Simulation summary

r²SCAN-D4//ωB97X-D3(BJ) predicts that the gas-phase ion-pair formation e⁻ + PO(OMe) → PO⁻ + OCH3⁺ (rearranged) + e⁻ (remark: not checked against measurements) has a reaction threshold energy from thermochemistry at 0 K of 10.24 eV.
PBE0-D3(BJ)//ωB97X-D3(BJ) gives the gas-phase dissociative electron attachment e⁻ + Cu(acac)(N2) → Cu(N2) + acac⁻ (acac: acetylacetonato) (remark: not checked against measurements; a ligand is only loosely held, with no true bond) a reaction threshold energy from thermochemistry at 0 K of 1.36 eV.
PBE0-D3(BJ)//ωB97X-D3(BJ) gives the gas-phase dissociative electron attachment e⁻ + Rh(hfac)(C2H4) → Rh(C2H4)⁻ + hfac (hfac: hexafluoroacetylacetonato) (remark: not checked against measurements) a reaction threshold energy from thermochemistry at 0 K of 3.25 eV.
ωB97M-V//ωB97X-D3(BJ) gives gas-phase PF3⁺ formation via e⁻ + Pt(PF3)3 → Pt(PF3)2 + PF3⁺ + 2e⁻ (remark: not checked against measurements) a reaction threshold energy from thermochemistry at 0 K of 12.76 eV.
B2GP-PLYP-D3(BJ)//ωB97X-D3(BJ) gives the electron-attachment-induced cleavage of vapor-phase VOBr into neutral VO and the atomic bromine anion (remark: not checked against measurements) a reaction threshold energy from thermochemistry at 0 K of 0.61 eV.
ωB97M-V//ωB97X-D3(BJ) predicts that the gas-phase ion-pair formation e⁻ + InMe2(SH) → InMe2⁺ + SH⁻ + e⁻ (remark: not checked against measurements) has a reaction threshold energy from thermochemistry at 0 K of 6.98 eV.
r²SCAN-D4//ωB97X-D3(BJ) predicts that electron-impact ion-pair formation from gas-phase GaF2I giving GaFI⁺ and F⁻ (remark: not checked against measurements) has a reaction threshold energy from thermochemistry at 0 K of 9.97 eV.
CCSD(T)//ωB97X-D3(BJ) predicts that the reaction Co(OH)2(g) + e⁻ → Co(OH)⁺(g) + OH(g) + 2e⁻ (remark: not checked against measurements) has a reaction threshold energy from thermochemistry at 0 K of 12.45 eV.
r²SCAN-D4//ωB97X-D3(BJ) gives the gas-phase dissociative ionization e⁻ + c-C3F6O → C2F3O⁺ (SMILES F[C]1OC1(F)F) (rearranged) + CF3 + 2 e⁻ (parent molecule: hexafluoropropylene oxide) a reaction threshold energy from thermochemistry at 0 K of 11.83 eV.
B2GP-PLYP-D3(BJ)//ωB97X-D3(BJ) gives the reaction SiF2(NH2)2(g) + e⁻ → SiF2(NH2)⁺(g) + NH2(g) + 2e⁻ (remark: not checked against measurements) a reaction threshold energy from thermochemistry at 0 K of 12.50 eV.
ωB97M-V//ωB97X-D3(BJ) predicts that the gas-phase dissociative ionization e⁻ + nPr → CH3CH2CH⁺ (rearranged) + H + 2 e⁻ (parent molecule: propyl radical) (remark: not checked against measurements) has a reaction threshold energy from thermochemistry at 0 K of 10.83 eV.
r²SCAN-D4//ωB97X-D3(BJ) predicts that electron-impact polar dissociation of AuO gas to O⁻ + Au⁺ (remark: not checked against measurements; includes a large, rough spin-orbit shift) has a reaction threshold energy from thermochemistry at 0 K of 10.76 eV.
r²SCAN-D4//ωB97X-D3(BJ) gives the gas-phase dissociative electron attachment e⁻ + Ga(acac)2 → Ga(acac)⁻ + acac (acac: acetylacetonato) (remark: not checked against measurements) a reaction threshold energy from thermochemistry at 0 K of 1.82 eV.
B2GP-PLYP-D3(BJ)//ωB97X-D3(BJ) gives the gas-phase dissociative ionization e⁻ + Nb(O)Me2 → NbMe2⁺ + O + 2 e⁻ (remark: not checked against measurements) a reaction threshold energy from thermochemistry at 0 K of 14.55 eV.
r²SCAN-D4//ωB97X-D3(BJ) gives the gas-phase dissociative ionization e⁻ + AlMe2(StBu) → AlMe(StBu) + CH3⁺ + 2 e⁻ (remark: not checked against measurements) a reaction threshold energy from thermochemistry at 0 K of 13.33 eV.
r²SCAN-D4//ωB97X-D3(BJ) gives the Cl-loss channel forming CrO2⁻ in DEA to gaseous CrO2Cl (remark: not checked against measurements; the double hybrid and the other functionals disagree) a reaction threshold energy from thermochemistry at 0 K of 1.57 eV.
r²SCAN-D4//ωB97X-D3(BJ) predicts that the gas-phase ion-pair formation e⁻ + 1-C6H12 → CH2CHCH2CH2CH2⁺ (rearranged) + CH3⁻ + e⁻ (parent molecule: 1-hexene) (remark: not checked against measurements) has a reaction threshold energy from thermochemistry at 0 K of 10.33 eV.
ωB97M-V//ωB97X-D3(BJ) gives the gas-phase DEA pathway from MoCl(NH2) to the fragment anion NH2⁻ and its neutral counterpart MoCl (remark: not checked against measurements) a reaction threshold energy from thermochemistry at 0 K of 2.69 eV.
r²SCAN-D4//ωB97X-D3(BJ) gives the TeO2 + O⁺ + 2e⁻ channel in the electron ionization of gas-phase TeO3 (remark: not checked against measurements) a reaction threshold energy from thermochemistry at 0 K of 15.68 eV.
r²SCAN-D4//ωB97X-D3(BJ) predicts that the gas-phase dissociative electron attachment e⁻ + Ta(O)Me2 → Ta(O)Me + CH3⁻ (remark: not checked against measurements) has a reaction threshold energy from thermochemistry at 0 K of 3.38 eV.
ωB97M-V//ωB97X-D3(BJ) predicts that the formation of the N⁺/CF⁻ ion pair in electron collisions with free FCN molecules (parent molecule: cyanogen fluoride) (remark: not checked against measurements) has a reaction threshold energy from thermochemistry at 0 K of 21.31 eV.
B2GP-PLYP-D3(BJ)//ωB97X-D3(BJ) gives the reaction Si(CF3)Cl3(g) + e⁻ → SiCl3⁻(g) + CF3⁺(g) + e⁻ (remark: not checked against measurements) a reaction threshold energy from thermochemistry at 0 K of 9.74 eV.
CCSD(T)//ωB97X-D3(BJ) predicts that the O-loss channel forming OsO2⁻ in DEA to gaseous OsO3 (remark: not checked against measurements; some of this molecule's thresholds have a large triples correction) has a reaction threshold energy from thermochemistry at 0 K of 3.30 eV.
r²SCAN-D4//ωB97X-D3(BJ) gives the gas-phase dissociative ionization e⁻ + AlMe3(CO) → AlMe2(CO)⁺ + CH3 + 2 e⁻ (remark: not checked against measurements) a reaction threshold energy from thermochemistry at 0 K of 9.12 eV.
B2GP-PLYP-D3(BJ)//ωB97X-D3(BJ) gives the reaction MoO2Cl2(AsH3)(g) + e⁻ → MoO2Cl2⁺(g) + AsH3(g) + 2e⁻ (remark: not checked against measurements) a reaction threshold energy from thermochemistry at 0 K of 12.18 eV.
B2GP-PLYP-D3(BJ)//ωB97X-D3(BJ) gives the gas-phase ion-pair formation e⁻ + InCl(OMe) → In(OMe)⁺ + Cl⁻ + e⁻ (remark: not checked against measurements) a reaction threshold energy from thermochemistry at 0 K of 6.74 eV.
ωB97M-V//ωB97X-D3(BJ) gives the gas-phase dissociative electron attachment e⁻ + AlH2(tBu) → AlH2⁻ + tBu (remark: not checked against measurements) a reaction threshold energy from thermochemistry at 0 K of 1.86 eV.
PBE0-D3(BJ)//ωB97X-D3(BJ) gives the AsH2 + I⁺ + 2e⁻ channel in the electron ionization of gas-phase AsH2I (remark: not checked against measurements) a reaction threshold energy from thermochemistry at 0 K of 12.47 eV.
r²SCAN-D4//ωB97X-D3(BJ) gives the Br-loss channel forming WCl3⁻ in DEA to gaseous WCl3Br (remark: not checked against measurements) a reaction threshold energy from thermochemistry at 0 K of 1.70 eV.
r²SCAN-D4//ωB97X-D3(BJ) predicts that the gas-phase ion-pair formation e⁻ + TiOF → TiO⁺ + F⁻ + e⁻ (remark: not checked against measurements; an electronic state is unsure) has a reaction threshold energy from thermochemistry at 0 K of 9.57 eV.
B2GP-PLYP-D3(BJ)//ωB97X-D3(BJ) gives gas-phase OH⁺ formation via e⁻ + ZnH(OH) → ZnH + OH⁺ + 2e⁻ (remark: not checked against measurements) a reaction threshold energy from thermochemistry at 0 K of 17.28 eV.
ωB97M-V//ωB97X-D3(BJ) predicts that the gas-phase dissociative electron attachment e⁻ + AlMe3(SMe2) → AlMe3⁻ + Me2S (remark: not checked against measurements) has a reaction threshold energy from thermochemistry at 0 K of 0.90 eV.